Simulation summary

Sc2SeN [P4/mmm] | PBEsol (remark: doubtful: the cell and its end members may not have kept one structure) | energy of mixing from ScSe and ScN in the Fm-3m structure 511.1 meV/atom